ωB97M-V//ωB97X-D3(BJ) predicts that the homogeneous gas reaction in which RhCl(PF₃) oxidatively adds CH₃CH₂I to afford Rh(C₂H₅)ClI(PF₃) (remark: this method missed its lab check on activation energies; backside and radical paths weren't searched) has a ΔH‡ (298 K, singlet path, vs. separated reactants) of -34.9 kJ/mol. DFT (LDA) predicts that antiparallel bilayer HfS$_{2}$ sliding from AbC AcB to AbC BaC stacking (ε$_{xx}$ = ε$_{yy}$ = +2%, atomic planes listed from the bottom, A/B/C for anions and a/b/c for cations) (remark: the same calculation in r2SCAN+rVV10 missed its lab check) has a shear domain wall thickness in the FK model of 4.90 nm. RPBE gives a single Ru adatom on the W_0.75Pd_0.25 top layer of W(110) (remark: the same calculation in r2SCAN+rVV10 missed its lab check on metal adatoms; the added element's arrangement is assumed) an atomic adsorption energy with respect to the isolated atom (negative means binding) of -6.082 eV. optB88-vdW//rev-vdW-DF2 predicts that the reaction Mo(C2H5)I3* + H* → MoI3* + C2H6* on Mo(110) (remark: this method puts whole depositions too far uphill; a bond is so stretched that an adsorbate may be little more than its pieces) has a ΔE of reaction with adsorbates at infinite separation of 0.23 eV. RPBE gives Zn at the Ru/TiN coincidence phase boundary, (0001) plane of Ru against the Ti-terminated (111) plane of TiN (solute coverage 1 atom per 1.01 nm², 16:13 coincidence cell, 13.9° rotation, TiN strained 0.3% and 0.3%) (remark: not checked against measurements; an idealized interface, with no sites tried inside the TiN) a lowest segregation energy, referenced to a substitutional site in bulk Ru (negative values favour segregation) of -0.51 eV. HSE06 on r2SCAN geometries gives an In atom (bonded to 5 O; to 6 O without the defect; 3.63 Å from the defect) at interstitial H (charge -1; as H on metal; nearest metals In at 1.8 Å, In at 2.0 Å, Ga at 3.3 Å, Ga at 3.4 Å and Ga at 3.5 Å) in amorphous ternary oxide containing indium and gallium in a mole ratio of 3 to 1 (remark: such values missed their lab check, which had only other elements; a learned potential made the glass; usually not the lowest form at this charge; includes a lasting rearrangement of the glass) a ¹¹⁵In quadrupole coupling C_Q (eQV_zz/h) of -278 MHz. ωB97X-D3(BJ) predicts that gaseous GaF2(NH2)⁺ (doublet, cation of: amidodifluorogallium) has a centre-to-ligand Ga–F distance of 1.698 Å, a Ga–N interatomic distance of 1.996 Å, a F–Ga–F angle of 144 ° and a ∠F–Ga–N of 108 °. r2SCAN on r2SCAN+rVV10 geometries gives an I atom (bonded to Hf, and to Ir of the surface; one of 3 alike) of intact adsorbed HfI4 on clean (111) surface of iridium (coverage = 0.98/nm2) (remark: partly dissociated, with a bond stretched by over 18%; at best metastable, as a reacted form is lower) an I Bader charge (ground state) of -0.37 e, an I Bader charge (core-hole state, incl. hole charge) of 0.03 e, a number of electrons gained by the adsorbate on core-hole formation from Bader analysis, which overestimates the charge transfer of 0.76 and a spread of the I 3d5/2 initial-state shifts across like atoms (highest minus lowest) of 0.18 eV. ωB97X-D3(BJ) gives the gas-phase reaction Ru(chd)(CO)2 + HOSiH2OSiH2OH → RuH(OSiH2OSiH2OH)(chd)(CO)2 (second reactant: a molecular model of a pair of neighbouring silanols; surface modeled: silica; chd: 1,3-cyclohexadiene) a ΔS‡(298 K, 1 bar) relative to separated reactants on the singlet surface of -201.3 J/(mol K) and a ZPE contribution to ΔH‡ relative to the separated reactants on the singlet surface of -7.3 kJ/mol. PBEsol on HSE06 geometries gives the model's 51 N atoms bonded to three Si in the amorphous Si3N4 in a stack of amorphous Al$_{2}$O$_{3}$ film on amorphous Si$_{3}$N$_{4}$ (remark: atoms' shifts narrowly missed their lab check; one small model of the interface) an average initial-state nitrogen 1s core-level binding energy shift with respect to the mean line position within the amorphous Si$_{3}$N$_{4}$ of 0.02 eV, a minimum initial-state ΔBE(N 1s) vs. mean line in the a-Si$_{3}$N$_{4}$ interior of -1.12 eV and a N 1s ΔBE_max (initial state, vs. a-Si$_{3}$N$_{4}$ interior mean) of 1.14 eV. r2SCAN ΔSCF on r2SCAN+rVV10 geometries gives a Cl atom (bonded to Si) of intact adsorbed Si(nPr)Cl3 on clean (0001) surface of ruthenium (coverage = 0.99/nm2) (remark: its lab check passed, but had no case like this; at best metastable, as a reacted form is lower; the hole is probably overscreened in this small cell; a charge-transfer final state, so the main line may lie higher) a BE(Cl 2p3/2) relative to the Fermi edge with single-line experimental calibration of 200.68 eV. HSE06 on r2SCAN+rVV10 geometries predicts that vacancy-compensated Al-doped Pca2₁ ZrO$_{2}$, Al on 6.25% of cation sites and vacancies on 1.56% of O sites (film orientation (001), biaxial strain +1%, one Zr$_{30}$Al$_{2}$O$_{63}$ SQS, switching path: uniform, via tetragonal) (remark: not checked against measurements; the tetragonal structure is distorted; the reversed state isn't stable) has an E$_{b}$ to reach the tetragonal phase of 12.2 meV per formula unit. transition-state theory on rev-vdW-DF2//r2SCAN+rVV10 predicts that TiCl4 adsorbed on a full inhibitor layer of bis(dimethylamino)dimethylsilane (bound by SiMe2(NMe2)2 + H* → SiC4H12N* + C2H7N; 2.1 per nm²) on non-crystalline SiO$_{2}$ with 4.1 surface OH groups per square nanometer (10 Pa gas pressure, 1.45 nm² cell) (remark: not checked against measurements; one patch of a glass that a learned potential made; the slab has a lower form; with estimated vibrations) has a log10 of the fractional coverage of physisorbed or chemisorbed intact molecules in equilibrium with the gas at 250 °C, not counting reactions of -9.7. hybrid DFT (HSE06) gives $\mathrm{P_{i}}$ in GaSb (remark: an unsure finite-size correction; not converged with the cell's size; a lower state may be missing; a charge may not be stable; this method missed its lab check on levels) a zero-phonon line (ZPL) for electron capture at q = +1 of 0.45 eV, an E$_{rel}$ (e⁻ capture at q = +1) of 0.39 eV, an avg. phonon energy (e⁻ capture at q = +1) of 12 meV and a classical energy barrier to non-radiative electron capture by the defect in charge state +1 of 0.00 eV. CCSD(T)//ωB97X-D3(BJ) predicts that the gas-phase dissociative ionization e⁻ + Si(NMe2)(OEt) → Si(OEt) + NMe2⁺ + 2 e⁻ (remark: not checked against measurements; a ground state's spin is unsure; the ion is taken intact, though it has a lower isomer) has a 0 K thermochemical limit for the reaction of 12.95 eV. rev-vdW-DF2 predicts that RhCl(CO)$_{2}$* on NH-precovered Rh(111), 4.0 NH nm⁻² (1.01 nm² of surface per periodic cell) has a shortest bond from adsorbate Rh to surface Rh of 2.55 Å, a d$_{min}$(C–Rh), adsorbate C to surface Rh of 1.95 Å, a d$_{min}$(Cl–Rh), adsorbate Cl to surface Rh of 2.48 Å, a longest intra-adsorbate Rh-C bond length of 2.00 Å, a longest intra-adsorbate C-O bond length of 1.19 Å and a length of the Rh–Cl bond in the adsorbed state of 2.44 Å. PBE0-D3(BJ) on r2SCAN+rVV10 geometries gives the reaction B-N + NH3 → B-NH2 + H-N of one molecule with one B-N bond in a-SiBCN (8 at.% H, Si$_{28}$B$_{24}$N$_{54}$C$_{8}$H$_{10}$ supercell) (one site selected for a low-lying product, d(B–N) = 1.51 Å, attacked B with 3 N neighbors, leaving N with 1 B and 2 Si, ∠ at N = 96° and 105° from this bond) (remark: not checked against measurements; the glass is a bond-switching model; this glass's gap and easiest reactions may be those of defects) a relative energy ΔE of the reactant complex (free gas + empty glass = 0) of -0.64 eV. DFT (r2SCAN) predicts that $\mathrm{N_{i}}$ in tetragonal GeSi$_{3}$ (#115) (chemically ordered alloy) (remark: may be far off, from a poor partition) has a Bader charge of the N atom in charge state +1 of -2.41 e, a Bader charge of the N atom in charge state 0 of -2.41 e and a Bader charge of the N atom in charge state -1 of -2.20 e. r2SCAN + transition-state theory gives an O vacancy occupied by a single H atom in amorphous In-Ga-Zn-O (In:Ga:Zn = 2:3:1) (site mean) (remark: a learned potential made the glass; not checked against measurements; in r2SCAN it would probably ionise first at some sites) a log10(k/s⁻¹) of the lowest-barrier metal-to-metal H hop at 100 °C, q = +1 of -4.1, a log10(k/s⁻¹) of the lowest-barrier metal-to-metal H hop at 250 °C, q = +1 of 0.8 and a log10(k/s⁻¹) of the lowest-barrier metal-to-metal H hop at 400 °C, q = +1 of 3.5. r2SCAN-D4/SMD//B3LYP-D4 gives the aqueous cleavage of the B-O bond of [B(OH)2F-OSiH3]⁻ (a cluster model of borosilicate glass) by H3PO4 (3 extra explicit H2O, [etchant] = 1 M, dissociative mechanism) (remark: this method missed its lab check) a free energy of the pre-reaction complex with respect to the isolated reactants at 25 °C of -11.6 kJ/mol, a Gibbs energy of the first transition state relative to the separated reactants (B-O breaks and H transfer, 25 °C) of 22.7 kJ/mol, a free-energy change at 25 °C from the separated reactants to the intermediate with the bond broken and the site left vacant of -9.2 kJ/mol, a G(TS2) − ΣG(isolated reactants) for the B–O bond-forming step at 25 °C of 15.6 kJ/mol and a Gibbs free energy of the product complex relative to the separated reactants at 25 °C of -10.0 kJ/mol. DFT (r2SCAN) gives an O atom (bonded to 2 In and 2 Zn; 3.61 Å from the defect) at interstitial H (charge -1; as a hydroxyl; nearest metals Zn at 2.5 Å, Ga at 2.5 Å, In at 2.8 Å, Zn at 2.8 Å and In at 3.0 Å) in amorphous In-Ga-Zn oxide (In:Ga:Zn = 2:2:1) (remark: such values missed their lab check; a learned potential made the glass; metals trap two of the electrons, and in HSE06 such forms are almost never as stable as charge +1) a ¹⁷O quadrupolar coupling constant C_Q of 1.83 MHz and an EFG tensor asymmetry of 0.17. r2SCAN+rVV10 gives Y_Zr–V_O pair at the 180° (010) DW in polar o-phase ZrO$_{2}$ (Pca2_1) (opposite sign of tetragonal distortion in the two domains, no polar-layer offset, local Pbca structure, defect of charge +1 at fractional coordinates (0, 0, 0) and (0.25, -0.25, -0.25) of the paraelectric parent, 3-coordinated oxygen site, wall area 54 Å² per defect) (remark: not checked against measurements; the defect partly reverses its neighbours; the defect changes its form as the wall passes; a layer can be half reversed, so the wall's places are only nominal; uncorrected for its images' field, which can attract the wall) a domain-wall binding energy of the defect (positive = bound) of -0.061 eV. LAK predicts that orthorhombic AlMgSi (#62) (DFT-r2SCAN optimised structure, b$_{0}$ < a$_{0}$ < c$_{0}$) has a mean Fermi velocity v$_{F}$ of 9.99 ×10⁵ m/s. LAK on r2SCAN geometries predicts that an O atom (bonded to 2 In and 1 Ga; 3.45 Å from the defect) at an O vacancy (charge +2; the missing O was bonded to 3 In; nearest metals In at 2.2 Å, In at 2.3 Å, In at 2.6 Å, Ga at 3.3 Å and Zn at 3.7 Å) in amorphous InGaZnO$_{4}$ with a low mass density of 4.75 g cm⁻³ (remark: such values missed their lab check; a learned potential made the glass; includes a lasting rearrangement of the glass) has a ¹⁷O quadrupolar coupling constant C_Q of 3.74 MHz.